DFT results

Compound  Space group  System  Method  Remark  Result
rhombohedral O11 Ta2 W2  R-3m  -  GGA-PBEsol  doubtful  direction-averaged hole mass mh (harmonic mean) 2.494 m0
RaAu2Cl6  Immm  -  vdW-DF-cx  -  atomic volume 27.5 Å³ per atom
orthorhombic Ag1 B2 Ti2  Cmmm  -  PET-OMAD-S (machine-learned potential)  without LO-TO splitting  highest-frequency Γ mode without LO–TO splitting 893 cm^-1
hexagonal Au5 Mn1  P-62m  under an applied pressure of 6 GPa  PBEsol+DMFT  -  largest long-lived d-shell local moment in the paramagnetic state 3.880 μ_B; max. instantaneous d moment 3.962 μ_B
tetragonal Cu1 Ge2 Mn1 Y1  I-4m2  -  GGA-PBEsol  without LO-TO splitting  highest-frequency Γ mode without LO–TO splitting 270 cm^-1
tetragonal B2 Ga1 N2 P1  I-4m2  -  PBEsol on HSE06 bands + SOC  -  mean mobility of electrons over crystal directions at 300 K 196.7 cm2/V·s; basal-plane electron mobility at 300 K 286.8 cm2/V·s; electron mobility μe in the c direction at 300 K 16.34 cm2/V·s; average electron mobility in the strained plane at 300 K 151.6 cm2/V·s; 300 K electron mobility, perpendicular to the plane of strain 286.8 cm2/V·s; directionally averaged hole mobility at 300 K 196.2 cm2/V·s
InAl2NAs2  P3m1  +1.5% biaxial strain in the (0001) plane  r²SCAN  -  strain perpendicular to the (0001) plane -0.732 %
rhombohedral Hg2 Mg2 S3 Se1  R3m  -3% biaxial strain in (11-20), no Poisson relaxation  r²SCAN  -  lowest zone-center optical phonon frequency (negative if imaginary) 14.20 cm^-1
YAu2  I4/mmm  -  r²SCAN  -  DOS within ~0.2 eV of EF 0.347 states/eV per atom; mean Fermi speed 6.879 10⁵ m/s; polarization-averaged intraband plasma energy 4.910 eV; intraband plasma energy for polarisation parallel to the basal plane 4.809 eV; intraband plasma energy for polarisation parallel to the c axis 5.107 eV; product of resistivity and electron mean free path, averaged over directions 15.87 10⁻¹⁶ Ω m²
cubic Ge1 Hf1 Pd1  F-43m  -  GGA-PBEsol  -  calculated VBM–CBM gap 0.58 eV
trigonal Ca1 S3 Sr2  P-3m1  -  GGA-PBEsol  -  atomic volume 25.2 Å³ per atom
trigonal In4 P1 Sb3  P3m1  in the unit cell of In4AsSb3  r²SCAN  without LO-TO splitting  highest-frequency Γ mode without LO–TO splitting 289 cm^-1
rhombohedral Be1 Cd3 S2 Te2  R3m  -  M08-SO  -  calculated VBM–CBM gap 2.39 eV
trigonal In1 Na2 S4 Sc1  P-3m1  -  LAK  -  heat of formation -1.59 eV atom⁻¹
monoclinic H1 Rb1 Sn1  P21/m  -  PET-MAD-S 1.6 (machine-learned potential)  -  atomic volume 30.6 Å³ per atom
half-Heusler TiRhBi  -  -  r²SCAN  -  calculated minimum direct band gap 1.677 eV